First-principles data

At the r2SCAN+rVV10 level, Li₃Ba₂CdBi₄ (P-4m2) shows a volume-normalized absorption cross section of a small nanosphere in water (400–700 nm) of 11 μm²/μm³ and a volume-normalized absorption cross section of a small nanosphere in water (700–1350 nm) of 11 μm²/μm³. According to r2SCAN, AGGS (AgGaGeS₄) (P1) has a number of 4d electrons per silver atom in filled states of 9.9, an occupied Ag 4d band centre relative to the VBM of -2.76 eV, a number of 4s electrons per gallium atom in filled states of 1.0, an occupied Ga 4s band centre relative to the VBM of -7.90 eV, a number of 4p electrons per gallium atom in filled states of 1.7 and a number of 4s electrons per germanium atom in filled states of 1.2. At the r2SCAN level, Ca₄InBi (P4/mmm) shows an electronic DOS at the Fermi energy of 0.069 per eV per atom. At the r2SCAN+rVV10 shifted to the HSE06 gap level, NaBiMgCl₆ (P-31c) shows a n(0) of 1.88, an ion-clamped dielectric constant of 3.55, a real part of the complex refractive index at 589 nm of 1.94, a birefringence in the long-wavelength limit of 0.056, a birefringence at 589 nm of 0.062 and an Abbe number V_d of 24. At the r2SCAN+rVV10 level, CsCeSiSe₄ (P2₁2₁2₁) shows an elastic tensor component C44 of 10.9 GPa, an elastic tensor component C55 of 6.5 GPa and an elastic tensor component C66 of 12.4 GPa. At the r2SCAN+U level, MgNiCo₃O₈ (R-3m) shows an average Bader volume of Mg of 4.8 Å3, an average Bader volume of Ni of 8.5 Å3, an average Bader volume of Co of 6.8 Å3 and an average Bader volume of O of 12.9 Å3. According to r2SCAN+U, K₄CeAc₃O₈ (R-3m) has an average QTAIM charge of K of 0.81 e, an average QTAIM charge of Ce of 2.04 e, an average QTAIM charge of Ac of 2.16 e and an average QTAIM charge of O of -1.47 e. At the r2SCAN level, Ca2RuZn3 (R-3m) shows a CIE L* of 81, an a* value of -3, a b* of -2 and a CIELAB chroma C* of 3. At the r2SCAN shifted to the HSE06 gap level, Cs₂Pu(PO₄)₂ (P-3m1) shows a direct-transition absorption onset at α = 1 × 10⁴ cm⁻¹ of 3.95 eV, a calculated onset energy in excess of the band gap E_g of 0.74 eV, a direct-transition absorption onset at α = 10 × 10⁴ cm⁻¹ of 4.00 eV, a direct absorption coefficient at 589 nm of 0.00 per μm and a theoretical maximum power conversion efficiency of a 0.5 μm thick solar cell from direct absorption of 0.3 %. According to r2SCAN, Y₂RuIr₃Ge₄ (P-4m2) has a real permittivity ε′ at 633 nm of 0.34 and an ε″(633 nm) of 17. According to r2SCAN, PdAu₂F₈ (P2₁/c) has an elastic tensor component C44 of 23.3 GPa, an elastic tensor component C55 of 8.0 GPa, an elastic tensor component C66 of 16.3 GPa, an elastic tensor component C15 of -3.8 GPa, an elastic tensor component C25 of -10.9 GPa and an elastic tensor component C35 of -5.7 GPa. According to r2SCAN, SnSb₄Te₇ (P-3m1) has an E_g (r2SCAN, no SOC) of 0.31 eV. According to r2SCAN, NaLiCu₂F₈ (I422) has a DOS effective mass m_d* of the conduction band of 13 m₀, an effective density of states in the conduction band at 300 K of 1.2e+21 per cm³, an energy difference between the first and second conduction bands of 0.00 eV, a hole effective mass of 5.7 m₀, a hole DOS effective mass of 5.5 m₀ and an effective density of states in the valence band at 300 K of 3.2e+20 per cm³. At the r2SCAN+rVV10 level, Ce6NiBr10 (P-1) shows a volume of 33.9 Å³ per atom. At the r2SCAN level, LiRaRhF₆ (P312) shows a formation enthalpy of -2.90 eV/atom. At the r2SCAN level, PtIn₁₀S₁₀ (Pbam) shows an E_g (r2SCAN, no SOC) of 0.15 eV. At the r2SCAN+rVV10 shifted to the HSE06 gap level, TlInICl (R3m) shows a n_o(589 nm) of 2.56 and an index of refraction along c at a wavelength of 589 nm of 2.98. According to r2SCAN, Y4PtZn3 (P4/mmm) has an Y 4d contribution to N(E_F) in states per eV per Y atom of 0.98, a Pt 5d contribution to N(E_F) in states per eV per Pt atom of 0.16 and a Zn 3d contribution to N(E_F) in states per eV per Zn atom of 0.018. According to r2SCAN, SrY₄Si₃O₁₃ (P6₃) has a DOS effective mass m_d* of the conduction band of 6.8 m₀, an effective density of states in the conduction band at 300 K of 4.5e+20 per cm³, an energy difference between the first and second conduction bands of 0.00 eV, a hole effective mass of 4.1 m₀, a hole DOS effective mass of 7.3 m₀ and an effective density of states in the valence band at 300 K of 5e+20 per cm³. At the r2SCAN+U level, GdNiB₅O₁₀ (P2₁/c) shows an effective density of states in the valence band at 300 K of 6e+20 per cm³, an energy separation to the next valence band of the same spin of 0.00 eV and a depth of the opposite-spin valence-band top below the VBM of 0.17 eV. According to r2SCAN+rVV10, SrLaAgS₃ (Pnma) has an elastic tensor component C44 of 31.3 GPa, an elastic tensor component C55 of 25.7 GPa and an elastic tensor component C66 of 27.5 GPa. According to r2SCAN + SOC, K₂MgCrF₆ (I4/mmm) has a magnetic anisotropy energy density of 0.50 MJ/m³, a magnetocrystalline energy of 0.43 meV per magnetic atom, a magnetic anisotropy field H_K of 3.7 T, a magnetic hardness parameter of 2.33, an upper bound on (BH)_max of 23 kJ/m³ and a spin magnetization μ₀M of 0.34 T. According to r2SCAN, AgZnCo4Se8 (F-43m) (remark: metallic, and in good metals electrons carry most of the heat) has a ratio of bulk modulus to shear modulus of 3.15, a longitudinal sound velocity v_L of 4.50 km s⁻¹, a transverse speed of sound of 2.12 km s⁻¹, a Debye sound velocity v_D of 2.39 km s⁻¹, a Debye temperature θ_D of 268 K and a minimum lattice thermal conductivity of 0.69 W/m·K. At the r2SCAN level, BaPtCd2 (Cmcm) shows a formation enthalpy of -0.60 eV/atom. According to r2SCAN+rVV10, ordered Sr₀.₅Ca₀.₅I₂ (P2/m) has a calculated lowest direct bandgap of 3.95 eV and a calculated SOC-corrected band gap of 3.64 eV. According to r2SCAN, YCo₂As₂ (I4/mmm) (remark: metallic, and in good metals electrons carry most of the heat) has a ratio of bulk modulus to shear modulus of 1.82, a longitudinal sound velocity v_L of 5.48 km s⁻¹, a transverse speed of sound of 3.09 km s⁻¹, a Debye sound velocity v_D of 3.43 km s⁻¹, a Debye temperature θ_D of 408 K and a minimum lattice thermal conductivity of 1.0 W/m·K. At the r2SCAN level, GdLuHg₂ (P4/mmm) shows a calculated bandgap of 0.00 eV. According to r2SCAN, Ca₄InGe₄ (C2/c) has an average QTAIM charge of Ca of 1.36 e, an average QTAIM charge of In of -0.29 e and an average QTAIM charge of Ge of -1.28 e. At the r2SCAN level, Ag2SeF6 (P42/mnm) shows an E(VB) − E(VB−1) of 0.00 eV. At the r2SCAN+rVV10 level, W₂MoTe₂Se₂S₂ (P3m1) shows a ρ_calc of 7.93 g/cm3. At the r2SCAN level, Na2Mo3Te3O16 (C2) shows a hole effective mass m_h* at 4° from the (100) normal of 0.90 m₀, an effective mass of holes at 4° to the c-axis of 2.0 m₀ and a hole effective mass along the b axis of 8.7 m₀. At the r2SCAN+rVV10 level, K2ZnBr3Cl (P21/m) shows an E(VB) − E(VB−1) of 0.00 eV.